Crystal & Symmetry & Method & Calculated energy gap [eV] \\
\hline
SnPbSi2O8 & C2/m & LDA & 1.22 \\